Simulation summary

Mg2ScSbO6 in R3, No. 146, neutral Vac(Mg) center (site 2 of 2), supercell of 40 atoms by PBEsol → net spin moment of the cell 2 μB, largest spin moment on one atom 0.240 μB
fergusonite YNbO4 in C2/c, In substituting for Nb, 1 in 4 by r2SCAN+rVV10 → net spin moment of the cell 2 μB, largest spin moment on one atom 0.624 μB
aluminium sulphide, Zn(Al) center (6-fold site) in a sheet, substituted fraction x = 1/8 by LDA → net spin moment of the cell 1 μB, largest spin moment on one atom 0.159 μB
chalcopyrite silver gallium diselenide, Te(Ga) center, 10% Te doping by PBEsol → net spin moment of the cell 1 μB, largest spin moment on one atom 0.242 μB